When the reaction O-SiH2(SiH3)* + O3 → O-SiH(SiH3)(OOOH)* (oxidant's insertion; following O-H* + Si3H8 → O-SiH2(SiH3)* + SiH4; the grafted Si is bonded to one O of the surface) on hydroxylated (101) surface of α-cristobalite SiO2, 4.9 OH nm⁻², all single silanols (cell cross-section 1.63 nm² parallel to the surface) is calculated with RPBE//r2SCAN+rVV10 (remark: not checked against measurements; one determinant describes ozone poorly), the activation energy from the adsorbed state is 0.17 eV, the E_TS − E(separated reactants) is 0.24 eV, the reverse activation barrier E_a(rev) is 3.04 eV and the overall activation energy, largest rise from any state to a later one is 0.24 eV.